cubic ordered AlAs0.5Sb0.5 (F-43m, no. 216), (001)-plane biaxial strain: -0.5% | GGA-PBE | directionally averaged hole effective mass (harmonic mean) 0.194 m_0
tetragonal CdZrO2Br2 (P4mm, no. 99), pressure: 4 GPa | PBE+D3(BJ) (remark: doubtful) | directionally averaged hole effective mass (harmonic mean) 1.544 m_0
orthorhombic ordered In0.4Ga0.2Al0.4Sb (Imm2, no. 44) | LDA | directionally averaged hole effective mass (harmonic mean) 0.074 m_0
CsAu3SbCl (P3m1) | GGA-PBEsol | directionally averaged hole effective mass (harmonic mean) 0.317 m_0
rhombohedral Ba2LaTaO6 (R-3, no. 148), (0001)-plane biaxial strain: +4.5% | PW91 (remark: doubtful) | directionally averaged hole effective mass (harmonic mean) 2.705 m_0
InAl2N3 (Cmc21), -2% biaxial strain in the (001) plane | GLLB-SC | directionally averaged hole effective mass (harmonic mean) 0.797 m_0
orthorhombic Sc2In3AlN6 (Amm2, no. 38), [010] axis strained uniaxially by +3% | GGA-PBEsol | directionally averaged hole effective mass (harmonic mean) 0.809 m_0 | E(ε) − E(0) 6.404 meV atom⁻¹ | uniaxial stress σ (positive in tension) 5.835 GPa
trigonal ordered ZnSe0.5Te0.5 (P3m1, no. 156) | GGA-PBEsol | directionally averaged hole effective mass (harmonic mean) 0.204 m_0 | VRH shear modulus G 25.17 GPa | Hill-averaged Young's modulus 65.71 GPa | elastic modulus C11 91.23 GPa | elastic modulus C12 41.64 GPa
zinc-blende Si0.5Ge0.5 (F-43m, no. 216), under biaxial strain of +1.5% in the (001) plane, other dimensions fixed | GLLB-SC | directionally averaged hole effective mass (harmonic mean) 0.132 m_0
monoclinic YScIn2N4 (Cm, no. 8), sheared by +1.5% between the [001] and [010] axes | GGA-PBE (remark: doubtful) | directionally averaged hole effective mass (harmonic mean) 0.595 m_0
vacancy-ordered double perovskite Rb2SnCl6 (Fm-3m, no. 225) | GGA-PBEsol (remark: doubtful) | directionally averaged hole effective mass (harmonic mean) 1.460 m_0
monoclinic ordered Sc2Se1.5Te1.5 (C2/m, no. 12) | rev-vdW-DF2 | directionally averaged hole effective mass (harmonic mean) 0.236 m_0
trigonal ordered WSe1.75Te0.25 (P3m1, no. 156), under biaxial strain of +3% in the (0001) plane, other dimensions fixed | PBE+D3(BJ) | directionally averaged hole effective mass (harmonic mean) 0.938 m_0 | E(ε) − E(0) 24.20 meV atom⁻¹ | average in-plane normal stress (+ tensile, − compressive) 6.041 GPa
tetragonal Pb2F2ClBr (P4mm, no. 99), [100] axis strained uniaxially by +3% | optB86b-vdW | directionally averaged hole effective mass (harmonic mean) 1.218 m_0
hexagonal Al5C3N (P6_3/mmc, no. 194), [0001] axis strained uniaxially by +2% | GGA-PBEsol | directionally averaged hole effective mass (harmonic mean) 0.684 m_0 | E(ε) − E(0) 3.949 meV atom⁻¹ | uniaxial stress σ (positive in tension) 5.625 GPa
β-GeBr4, pressure: 3 GPa | r2SCAN+D3(BJ) (remark: doubtful) | directionally averaged hole effective mass (harmonic mean) 0.951 m_0
TiSiC2 (R3m) | GGA-PBE | directionally averaged hole effective mass (harmonic mean) 1.428 m_0
hexagonal InB5N6 (P-62m, no. 189), pressure: 2 GPa | r2SCAN+D3(BJ) (remark: doubtful) | directionally averaged hole effective mass (harmonic mean) 0.729 m_0
hexagonal GaBN2 (P-6m2, no. 187) | r2SCAN+rVV10 (remark: doubtful) | directionally averaged hole effective mass (harmonic mean) 0.521 m_0
rhombohedral Pb2SnTiO6 (R3m, no. 160) | PBEsol+U | directionally averaged hole effective mass (harmonic mean) 0.753 m_0
tetragonal Ca2ScVO6 (I4/m, no. 87), (001)-plane biaxial strain: -2% | GGA-PBE (remark: doubtful) | directionally averaged hole effective mass (harmonic mean) 0.709 m_0
Ga5AlN6 (Cm) | WC | directionally averaged hole effective mass (harmonic mean) 0.466 m_0
rhombohedral PbSi4C5 (R3m, no. 160) | r²SCAN | directionally averaged hole effective mass (harmonic mean) 0.618 m_0
tetragonal GaAl2Sb3 (I-4m2, no. 119), [001] axis strained uniaxially by +0.5% | GGA-PBE | directionally averaged hole effective mass (harmonic mean) 0.128 m_0 | E(ε) − E(0) 0.135 meV atom⁻¹ | uniaxial stress σ (positive in tension) 0.281 GPa
orthorhombic PbAl2S4 (Cccm, no. 66) | GGA-PBEsol (remark: doubtful) | directionally averaged hole effective mass (harmonic mean) 0.738 m_0
Pb2TiZrO6 (P4/mmm) | rSCAN | directionally averaged hole effective mass (harmonic mean) 0.465 m_0
tetragonal Li4CaSe2I2 (P4/mmm, no. 123) | GGA-PBEsol | directionally averaged hole effective mass (harmonic mean) 0.608 m_0 | VRH shear modulus G 11.29 GPa | Hill-averaged Young's modulus 29.47 GPa | elastic modulus C11 40.18 GPa | elastic modulus C12 19.36 GPa
orthorhombic In2ScN3 (Cmc2_1, no. 36) | GGA-PBE (remark: doubtful) | directionally averaged hole effective mass (harmonic mean) 4.059 m_0
CdGe2I6 (P-3m1), +3% biaxial strain in the (0001) plane | LDA (remark: doubtful) | directionally averaged hole effective mass (harmonic mean) 0.670 m_0
monoclinic B6P5N (Cm, no. 8), sheared by +4.5% between the [100] and [010] axes | GFN1-xTB (tight binding) | directionally averaged hole effective mass (harmonic mean) 0.312 m_0 | E(ε) − E(0) 10.92 meV atom⁻¹ | τ 7.202 GPa
trigonal Se (P3_221, no. 154), (0001)-plane biaxial strain: +2.4% | PBE+D3(BJ) (remark: doubtful) | directionally averaged hole effective mass (harmonic mean) 0.274 m_0 [experiment: unstrained Se (trigonal, P3121): hole mass = 1.4 m_e (density-of-states)]
cubic Sr2YSbO6 (Fm-3m, no. 225) | WC | directionally averaged hole effective mass (harmonic mean) 1.273 m_0